Simulation summary

monoclinic barium iridium oxide (Ba<sub>7</sub>Ir<sub>6</sub>O<sub>19</sub>) (C2/m, #12) / HSE06 / calculated E<sub>g</sub>^dir 1.11 eV
monoclinic La<sub>2</sub>IrGa intermetallic (P2<sub>1</sub>/m, #11), (20-1) face / r2SCAN+rVV10 / work function φ 2.8 eV
orthorhombic Zr<sub>6</sub>ON<sub>2</sub> (Pnnm, #58) / r²SCAN / formation energy from the elements -1.5 eV atom⁻¹
hexagonal niobium aluminum carbide (Nb<sub>4</sub>AlC<sub>3</sub>) (P6<sub>3</sub>/mmc, #194) / r²SCAN / E<sub>surf</sub> for the lowest-energy termination of the most easily formed face 2.11 J/m^2 / work function Φ for the most stable facet and termination 3.89 eV
monoclinic Na<sub>3</sub>GeTe<sub>3</sub> (C2/c, #15) / r2SCAN+rVV10 / volume 31 Å³/atom
cubic PdCu<sub>3</sub>Ga<sub>8</sub> intermetallic (Pm-3m, #221) / MS2 / formation energy from the elements -0.2 eV atom⁻¹
cubic gadolinium yttrium oxide (Gd<sub>3</sub>YO<sub>6</sub>) (Ia-3, #206) / HSE06 / calculated band gap 5.3 eV
orthorhombic zirconium manganese phosphide (ZrMnP) (Pnma, #62) / r²SCAN / equilibrium crystal shape (ECS) elongation 1.03 / equilibrium morphology flatness 1.02 / Wulff area fraction of the main facet family 32 % / area-weighted mean surface energy from the Wulff construction 1.828 J/m^2 / 5 nm particle formation energy -0.882 eV atom⁻¹ / ECS sphericity 0.95
trigonal Pb<sub>2</sub>Sb<sub>2</sub>Te<sub>5</sub> (P-3m1, #164) / the study of doping limits (r2SCAN+rVV10, against HSE06's band edges) / E<sub>pin</sub>(p-type) − E<sub>VBM</sub> -0.02 eV / n-type dopability limit below the conduction-band minimum (CBM) 0.43 eV
In12Ga4Ir2O15 (Pnn2) / r²SCAN / calculated band gap 1.8 eV
Pt3Cu7 (C2/m), neutral Pt vacancy / r²SCAN / net magnetic moment of the vacancy supercell relative to the pristine supercell 0.00 μ_B
Ti5TaC5 (C2/m), (010) surface / RPBE / RPBE-calculated hydrogen adsorption energy ΔE_H* -0.87 eV / RPBE-calculated nitrogen adsorption energy ΔE_N* -2.82 eV / DFT-RPBE ΔΔE_ads(H − N) 1.954 eV
cubic Hf<sub>2</sub>RuOs intermetallic (Fm-3m, #225), (111) face / r²SCAN / surface energy per unit area 2.9 J/m^2
orthorhombic SrPdIn<sub>4</sub> intermetallic (Cmcm, #63) / r²SCAN / magnetic moment 0.0 μB/atom
tetragonal zirconium niobium germanide (Zr<sub>2</sub>NbGe<sub>2</sub>) (P4/mbm, #127), (201) face / r²SCAN / surface energy per unit area 2.0 J/m^2
NdNi2In (Pmma) / r²SCAN (remark: 4f moments left out) / magnetic moment 0.0 μB/atom